Simulation summary

CaAgI2Br (space group C2) was studied in hybrid DFT (HSE06), where its heat of formation equals -1.33 eV/atom.
MgSc2HfO6 (space group R-3, rhombohedral) was studied in DFT (PBEsol), where its heat of formation equals -3.40 eV/atom.
Within DFT (PBEsol), Sn5Si3 (space group Cm, monoclinic) is found to have a heat of formation of 0.13 eV/atom.
Within DFT (r2SCAN), RbNaIn2Br4 (space group P2/m, monoclinic) is found to have a heat of formation of -1.36 eV/atom.
Within DFT (PBEsol), Be3Mn3Se4Te2 (space group P3m1) (remark: not the ground state) is found to have a heat of formation of -0.27 eV/atom.
Within DFT-LDA, HfZrTiTeSe5 (space group P1, triclinic) is found to have a heat of formation of -1.23 eV/atom.
Al3B2As5 (space group I-4m2, tetragonal) was studied in DFT (r2SCAN), where its heat of formation equals -0.24 eV/atom.
In2Te (space group P-3m1, trigonal) was studied in MS2 (remark: doubtful: it includes the strain energy of another functional's geometry), where its heat of formation equals -0.16 eV/atom. In experiments on In2Te (phase not stated), the formation enthalpy is -19 kcal/mol (298 K).
Within optPBE-vdW, Hg3Se2Te (space group P3m1, trigonal) is found to have a heat of formation of -0.09 eV/atom.
BeZnSi2Sb4 (space group I-4, tetragonal) was studied in DFT (PBEsol), where its heat of formation equals 0.08 eV/atom.
MgPt2Ga (space group I4/mmm, tetragonal) was studied in mBEEF, where its heat of formation equals -0.88 eV/atom.
LiSnBi (space group R-3m, rhombohedral) was studied in r²SCAN+D3(BJ) (remark: doubtful: it includes the strain energy of another functional's geometry), where its heat of formation equals -0.21 eV/atom.
Within DFT (PBEsol), Y4In3GaSe2 (space group Pm, monoclinic) is found to have a heat of formation of -1.01 eV/atom.
Ca3CuAl3Si2 (space group P-62m, hexagonal) was studied in OFR2, where its heat of formation equals -0.44 eV/atom.
Ga4CO4 (space group I-4, tetragonal) was studied in DFT (PBEsol), where its heat of formation equals -1.34 eV/atom.
MgPo (space group F-43m, cubic) was studied in OFR2, where its heat of formation equals -0.65 eV/atom.